Calculated properties

PBE0-D3(BJ) predicts that the gas-phase reaction Si(iBu)(OMe)3 → SiH(OMe)3 + Me2C=CH2 (remark: not checked against measurements) has an enthalpy of activation at 298 K (one step) of 292.1 kJ/mol and an entropy change from reactants to transition state at 298 K and 1 bar, one step of -22 J/(mol K). r²SCAN+rVV10 gives the reaction B-O + HF → B-F + H-O of one molecule with one B-O bond in borophosphosilicate glass with a 3:2:14 molar ratio of boron to phosphorus to silicon (model composition Si$_{28}$B$_6$P$_4$O$_{75}$) (one scissile bond (1.35 Å, chosen for a low TS), attacked B center bound to 3 O, leaving-group O to 1 B and 1 Si at 155° to the scissile bond) (remark: this method missed its lab check on reaction energies; the glass is a bond-switching model; other bonds change too; the molecule splits at another bond first) a free energy change of the reaction at 25 °C with every gaseous species at 1 bar of -0.37 eV, a free energy change of the reaction at 400 °C with every gaseous species at 1 bar of 0.20 eV and a free energy change of the reaction at 900 °C with every gaseous species at 1 bar of 0.93 eV. DFT-HSE06 predicts that an Ir-for-Al substitution (IrAl) in B3 AlAs (remark: spin-orbit coupling matters here, and is left out; less sure for a partly filled d or f shell) has a (+/0) thermodynamic transition level above the valence band edge of 0.68 eV, a (+/0) thermodynamic transition level below the conduction band edge of 1.40 eV, a (0/−) thermodynamic transition level above the valence band edge of 1.53 eV and a (0/−) thermodynamic transition level below the conduction band edge of 0.56 eV. scalar-relativistic r²SCAN gives a free pair of neutral manganese and palladium atoms (head-on impact, CM-frame energies, lowest electronic state obtained) (remark: not checked against measurements) a classical turning point at 1000 eV of 0.602 Å and a classical turning point at 3000 eV of 0.4227 Å. DFT-r2SCAN predicts that a substitutional Br impurity (BrIr) in Ir (Fm$\bar{3}$m, No. 225) has a defect relaxation volume (216-site supercell) of 5.6 Å³, a distance from the point-defect atom to the closest iridium atom of 2.56 Å, an off-center displacement of the Br defect atom of 0.33 Å and a Bader charge of the Br defect atom of 0.00 e. optB88-vdW//rev-vdW-DF2 predicts that the reaction Mo((CH3)3CN)2(N(CH3)2)* → Mo((CH3)3CN)2* + N(CH3)2* on Mo(111) (remark: the same calculation in rev-vdW-DF2 missed its lab check) has a barrier height from the adsorbed reactant to the transition state of 0.13 eV. DFT-HSE06 gives fluorine adatom on free-standing single-layer phosphorene a most stable charge state for E$_F$ at midgap of 0.00 e, a highest stable charge state of 1 e and a minimum stable charge state of -1 e. HSE06 on r²SCAN geometries gives an O atom (bonded to 1 In, 1 Ga and 1 Zn; to 1 In and 2 Ga without the defect; 2.58 Å from the defect) at interstitial H (charge -1; as H on metal; nearest metals Ga at 1.6 Å, Zn at 1.7 Å, Ga at 2.5 Å, Ga at 3.0 Å and In at 3.0 Å) in amorphous oxide with a metal composition of In:Ga:Zn = 2:3:1 (remark: such values missed their lab check; a learned potential made the glass; usually not the lowest form at this charge; includes a lasting rearrangement of the glass; the sign means little, as η is near 1) a nuclear quadrupole coupling constant C_Q of ¹⁷O of 4.07 MHz. B2GP-PLYP-D3(BJ)//ωB97X-D3(BJ) gives the gas-phase dissociative ionization e⁻ + nPrOH → C2H5 + CH2OH⁺ + 2 e⁻ (parent molecule: 1-propanol) (remark: this method's mean absolute error is over its lab check's limit) a thermochemical threshold at 0 K of 11.04 eV. LAK gives V_O in TiN(001)/m-ZrO$_2$(010)/TiN(001) with 5.5 additional O/nm² (interface 1, m-ZrO$_2$ side, 9.7 Å from the electrode's surface plane, site bonded to 4 Zr, 9.2×10¹³ /cm²) (remark: one site in one model; not checked against measurements) a formation energy with E$_F$ at the electrode Fermi level, relative to O$_2$ molecules of 6.35 eV, a scavenging energy to move this site's O into the electrode (negative if favourable), on an inner site of the electrode's N, which is pushed towards the interface or into it of 5.66 eV, a ΔE$_{scav}$ for O from this site into a N vacancy already present in the electrode (< 0 favourable) of 1.62 eV and an energy change on moving this site's O atom to the closer interface (negative if energetically favorable) of 4.49 eV. r²SCAN+rVV10 gives the reaction N-AlEt2* + H → N-AlEt(CH2CH2)* + H2 (hydrogen abstraction by a radical; following N-H* + AlEt3 → N-AlEt2* + C2H6; the grafted Al is bonded to one N and one NH2 of the surface) on AlN(10$\bar{1}$0) surface with one NH$_2$ bonded to each topmost Al atom and one H to each topmost N atom (computational cell spanning 0.93 nm^2) a position of the slab's highest filled level on the vacuum scale following the reaction and release of any volatile product of -4.02 eV, a vacuum-referenced LUMO level of the slab after the step and desorption of any gaseous product of -1.60 eV and a Δμ$_⊥$ per cell after the step vs. the surface before it (positive outward, any gas product removed) of -0.06 e Å. rev-vdW-DF2 on r²SCAN+rVV10 geometries predicts that the reaction Si-N + H2 → Si-H + H-N of one molecule with one Si-N bond in amorphous silicon nitride with excess silicon and 13 at.% incorporated H (SiN:H, simulated as Si$_{52}$N$_{56}$H$_{16}$) (at one 1.79 Å bond picked for a low product, with the attacked Si bonded to 3 N and 1 Si, and the leaving N to 3 Si at angles of 111° and 128° to the bond) (remark: barely checked against measurements; the glass is a bond-switching model; probably about 0.2 eV too low, to judge by coupled cluster on molecules) has an E$_{TS}$ (vs. free gas + empty glass) of 1.84 eV and an E$_{act}$ with respect to the molecule's most favorable state next to the bond of 1.67 eV. r²SCAN on r²SCAN+rVV10 geometries gives a surface In atom (bonded to 3 O and 4 F; 1.9 Å below the surface's top heavy atom) of fluorinated (111) surface of cubic bixbyite In$_2$O$_3$ with 10.1 F atoms per nm² (remark: one of several forms of this termination) an In Bader charge (ground state) of 2.08 e and a Bader charge of In with the core hole (hole charge included) of 2.55 e. rev-vdW-DF2 predicts that SiBr3CH3 adsorbed on Si-terminated tetragonal MoSi2(112) (remark: this method missed its lab check on binding energies) has a harmonic ΔG$_{ads}$ at 200 °C, 10 Pa of 0.76 eV, a harmonic ΔG$_{ads}$ at 300 °C, 10 Pa of 1.02 eV and a harmonic ΔG$_{ads}$ at 400 °C, 10 Pa of 1.27 eV. HSE06 (relaxed in HSE06) + transition-state theory with r²SCAN prefactors gives an O vacancy in amorphous In-Ga-Zn oxide (In:Ga:Zn = 3:1:1) (mean over samples) (remark: a learned potential made the glass; not checked against measurements) a log10 of the defect diffusion coefficient in cm²/s for charge state +2 at 100 °C of -19.1, a log10 of the defect diffusion coefficient in cm²/s for charge state +2 at 200 °C of -15.3, a log10 of the defect diffusion coefficient in cm²/s for charge state +2 at 300 °C of -12.9 and a log10 of the defect diffusion coefficient in cm²/s for charge state +2 at 400 °C of -11.2. DD-RSH-CAM predicts that interstitial As (As$_{i}$) in GaSb-I has a distance between As and its nearest neighbor Ga in the +1 charge state of 2.34 Å, a distance between As and its nearest neighbor Ga in the 0 charge state of 2.38 Å and a distance between As and its nearest neighbor Ga in the -1 charge state of 2.33 Å. PBE0-D3(BJ)/SMD//B3LYP-D4 gives the Si(OSiH$_3$)$_2$(OH)-OSiH$_3$ + 2 HF reaction (aqueous, Si-O cleavage, SiO$_2$ cluster model) (3 extra explicit H2O, [preassociated etchant] = 1 M, associative mechanism) (remark: this method missed its lab check) a relative Gibbs energy of the pre-reactive complex (25 °C, separated reactants as zero) of 25.5 kJ/mol, a relative Gibbs energy of TS1 (Si-F formation, 25 °C, separated reactants taken as zero) of 69.5 kJ/mol, a Gibbs free energy of the first intermediate (adduct) relative to the separated reactants at 25 °C of 54.1 kJ/mol, a Gibbs free energy of the second intermediate (adduct) relative to the separated reactants at 25 °C of 51.9 kJ/mol and a Gibbs free energy change from the separated reactants to the product complex at 25 °C of 24.3 kJ/mol. ωB97M-V/SMD//B3LYP-D4 gives the H$_2$O$_2$ + SiH(SiH$_3$)$_2$(OSiH$_3$) reaction yielding H$_2$O + Si(OH)(SiH$_3$)$_2$(OSiH$_3$) in water (purely implicit solvation in pure water, undissociated molecules at 1 M) (remark: checked against only a few measurements) a Δ$_r$G(25 °C) of -431.1 kJ/mol and a Δ$_r$E (electronic) of -448.7 kJ/mol. RPBE//rev-vdW-DF2 predicts that the elementary step CHCHCHCHCHCHCHCH* + * → CHCHCHCHCHCHCCH* + H* on Cu(111) has a barrier height from the adsorbed reactant to the transition state of 1.56 eV. r²SCAN+rVV10 gives an adsorbed niobium cluster of 5 atoms on clean TiN(100) (most stable horizontal arrangement) a r$_{min}$(Nb-Nb) within the cluster of 2.48 Å, a shortest bond length to surface N of 2.02 Å, a q$_B$(cluster) of 0.84 e, a μ$_{spin}$(cluster), Hirshfeld of 2.9 Bohr magnetons and a cluster–support adhesion energy, E$_{adh}$ (gas-phase cluster fixed in the adsorbed geometry as reference, positive for binding) of 14.13 eV. BEEF-vdW + harmonic transition-state theory on rescaled rev-vdW-DF2 geometries and vibrations gives outward diffusion of H at the stepped Ru(10-15) surface (1.0 H atoms/nm², from its most stable site up to 2.15 Å deep to that on the surface, no tunneling) a decadic logarithm of the 200 °C rate coefficient in s⁻¹ of 9.7, a decadic logarithm of the 300 °C rate coefficient in s⁻¹ of 10.3 and a decadic logarithm of the 400 °C rate coefficient in s⁻¹ of 10.7. HSE06 on r²SCAN geometries gives an In atom (neighbours O at 2.18, 2.19, 2.20, 2.21, 2.24 and 2.27 Å; nearest metal Ga at 2.98 Å; 5.17 Å from the defect) at an O vacancy (charge +1; the missing O was bonded to 1 In and 2 Ga; nearest metals Ga at 1.8 Å, Ga at 2.3 Å, In at 3.3 Å, In at 3.3 Å and Ga at 3.5 Å) in amorphous oxide with a metal composition of In:Ga:Zn = 1:2:1 (remark: a learned potential made the glass; this form is never the stable one in HSE06) an atomic s spin population ρ$_s$ in the PAW sphere of 0.001 electrons, a p component of the local spin magnetization in the PAW sphere of 0.001 electrons and a n$_d$↑ − n$_d$↓ in the atom's PAW sphere of 0.000 electrons. r²SCAN+rVV10 gives the Ir(110)/wz-Al$_{0.67}$Sc$_{0.33}$N(0001)/Ir(110) heterostructure under short-circuit conditions (single-domain ordered-alloy slab with 8 cation planes, minority cations forming zigzag chains, fcc iridium strained to fit the slab, atomically abrupt interfaces) (remark: this method missed its lab check; includes any change in the interface's bonding) a Φ$_n$(P away from electrode) − Φ$_n$(P toward electrode) of 0.65 eV, an electron barrier for polarization away from the electrode minus that for polarization toward it, with the difference scaled to a thick film of 0.69 eV and an effective screening length of the electrodes of 0.029 Å. LAK on r²SCAN geometries predicts that a Zn atom (neighbours O at 1.90, 1.93, 1.99 and 2.17 Å; nearest metal Zn at 3.04 Å; 4.34 Å from the defect) at an O vacancy (charge +1; the missing O was bonded to 2 Ga and 1 Zn; nearest metals Ga at 1.8 Å, Zn at 2.2 Å, Ga at 2.3 Å, Zn at 3.1 Å and Ga at 3.1 Å) in amorphous In-Ga-Zn oxide (In:Ga:Zn = 1:3:6) (remark: not checked against measurements; a learned potential made the glass; it may ionize in a larger cell; the isotropic part lacks core polarization; this form is never the stable one in HSE06) has a Fermi contact term a$_{iso}$ for ⁶⁷Zn of 14.1 MHz, a principal ⁶⁷Zn hyperfine coupling constant of smallest magnitude of 13.3 MHz, a ⁶⁷Zn HFC tensor principal value of intermediate magnitude of 13.8 MHz and a ⁶⁷Zn hyperfine principal value (largest in magnitude) of 15.4 MHz. ωB97M-V//ωB97X-D3(BJ) gives BH⁺ formation from gas-phase B(O)H (e⁻ + B(O)H → BH⁺ + O + 2e⁻) (remark: not checked against measurements) a thermochemical threshold at 0 K of 19.31 eV. HSE06 on r²SCAN geometries gives an O atom (bonded to 2 Ga and 1 Zn; 3.46 Å from the defect) at interstitial H (charge +1; as a hydroxyl; nearest metals Zn at 2.4 Å, Ga at 2.6 Å, Ga at 2.6 Å, In at 3.1 Å and Zn at 3.2 Å) in amorphous InGaZnO$_4$ with a low mass density of 5.53 g cm⁻³ (remark: such values missed their lab check; a learned potential made the glass) a nuclear quadrupole coupling constant C_Q of ¹⁷O of -5.50 MHz. PBEsol ΔSCF on r²SCAN+rVV10 geometries predicts that a C atom (in CH3; bonded to 3 H, and to Si of the surface) of reacted Pt(MeCp)Me3 (split into C8H13Pt (on Si) and CH3 (on Si)) on clean NiSi(010) slab (Miller indices referred to the Pnma cell with b shortest) (at a coverage of 0.89/nm²) (remark: its lab check passed, but had no case like this; the thin slab distorts; the surface is metastable, as it has a lower form; other products may be lower) has a C 1s binding energy (referenced to the Fermi level, calibrated to one measured line) of 283.67 eV. ωB97M-V/SMD//B3LYP-D4 with 12 explicit outer waters predicts that the aqueous equilibrium [NbF4(OH)(H2O)] + HF ⇌ [NbF5(H2O)2] (remark: not checked against measurements, and ωB97M-V/SMD's mean absolute error on binding constants is 1.8 log units; a species often fell apart among outer waters) has a decimal logarithm of the equilibrium constant K at 25 °C of 0.4 and a ΔG°_rxn(25 °C) of -2.3 kJ/mol. r²SCAN+rVV10 gives a full inhibitor layer of butylamine (bound by BuNH2 + OH* → C4H10N* + H2O) on amorphous HfO$_2$ surface with an OH density of 6.7 nm⁻² (lateral cell area 1.19 nm², 4.2 molecules per square nanometre) (remark: this method missed its lab check on layers' densities and losses; one patch of a glass that a learned potential made; the full layer is unfavourable at 200 °C and 100 Pa) an average reaction energy per molecule of 0.39 eV and a re-adsorption reaction energy of the least strongly bound molecule of 0.42 eV. r²SCAN-D4//ωB97X-D3(BJ) predicts that the gas-phase dissociation TeMe(vinyl) → Te(vinyl) + CH3 (remark: not checked against measurements) has a BDE(0 K) of 2.04 eV. DFT-HSE06 gives a missing O atom (VO) in α-Al$_2$O$_3$ (R$\bar{3}$c, No. 167) (charge -1, spin 1/2, about C1 symmetry, nucleus: Al with 3 O at 1.92 to 2.03 Å, 2.68 Å from the atom with the most spin) (remark: this charge is never the stable one; the isotropic part lacks core polarization) a smallest-magnitude principal value of the ²⁷Al hyperfine tensor of -31.8 MHz, a principal ²⁷Al hyperfine coupling of second-largest magnitude of -39.0 MHz and a largest-magnitude principal value of the ²⁷Al hyperfine tensor of 42.8 MHz. PBEsol ΔSCF on r²SCAN+rVV10 geometries gives a Si atom (in C4H12N2Si; bonded to H and 2 N, and to O of the surface) of the adsorbed product of the step O-SiH(NMe2)2* + H → O-SiH(NMe2)(NMeCH2)* + H2 (earlier: SiH(NMe2)3 binds at O-H and loses NMe2 as HNMe2) on α-cristobalite SiO$_2$(101) surface with 4.9 single silanol groups per nm² (at a coverage of 0.61/nm²) (remark: its lab check passed, but had no case like this; the product may have lower forms) a Si 2p3/2 BE (vs. E$_{vac}$ of the adsorbate-free surface, one-point calibration to experiment) of 107.08 eV and an E$_B$(Si 2p3/2) − E$_B$(substrate Si 2p3/2) of -1.32 eV.